## hydroxyl-terminated α-Al2O3(0001) at a bridging OH coverage of 15.3 nm⁻², Cl atom (in Cl3Si; bonded to Si; accepting an H bond from O; one of 3 alike) of the adsorbed product of the step O-H* + SiCl4 → O-SiCl3* + HCl, adsorbed at an areal density of 0.73/nm²
HSE06 ΔSCF on r2SCAN+rVV10 geometries results
remark: not checked against measurements; the product may have lower forms
ΔEB(Cl 2p3/2) relative to Si-bonded Cl in SiCl4 gas: -2.10 eV

## α-cristobalite SiO2(101) with 4.9 single silanols per nm², Cl atom (in CH3AlCl; bonded to Al; accepting an H bond from O) of the adsorbed product of the step O-H* + AlMe2Cl → O-AlMeCl* + CH4, coverage 0.61 per nm²
r2SCAN ΔSCF on r2SCAN+rVV10 geometries results
remark: not checked against measurements; the product may have lower forms
core-level Cl 2p3/2 binding-energy shift (relative to Cl bonded to Al in gaseous AlMe2Cl): -0.49 eV
initial-state part of the Cl 2p3/2 shift (relative to Cl bonded to Al in gaseous AlMe2Cl): 0.16 eV
final-state (screening) part of the Cl 2p3/2 shift (relative to Cl bonded to Al in gaseous AlMe2Cl): -0.65 eV

## (2×2)-O/Ru(0001) (0.25 ML, hcp hollow), Cl atom (in ClHSi; bonded to Si, and to Ru of the surface) of reacted SiH2Cl2 (split into ClHSi (on O and Ru), H (on Ru) and Cl (on Ru)), adsorbed at an areal density of 0.99/nm²
RPBE ΔSCF on r2SCAN+rVV10 geometries results
remark: not checked against measurements; other products may be lower
Cl 2p3/2 binding energy shift relative to Cl bonded to Si in gas-phase SiH2Cl2 (work function of the adsorbate-free surface added): -2.49 eV

## clean m-HfO2(-111), Cl atom (in ClMoO2; bonded to Mo) of the adsorbed product of the step MoO2Cl2 → MoO2Cl* + Cl*, adsorbed at an areal density of 0.76/nm²
HSE06 ΔSCF on r2SCAN+rVV10 geometries results
remark: not checked against measurements; the product may have lower forms
ΔEB(Cl 2p3/2) relative to Mo-bonded Cl in MoO2Cl2 gas: -1.57 eV